Simulation summary

Compound	Space group	System	Functional	Computed minimum direct energy gap [eV]
trigonal Al2PAs	P3m1	under uniaxial strain of +1.5% in the [11-20] direction, other dimensions fixed	LDA	2.021
trigonal MgCdSSe	P3m1	-	GW (G₀W₀@PBE)	2.987
rhombohedral PbSc2ZrO6	R32	at 16 GPa	PBE	2.046
trigonal LiCaGaAs2	P3m1	-3.6% biaxial strain in (0001), no Poisson relaxation	r2SCAN0	1.607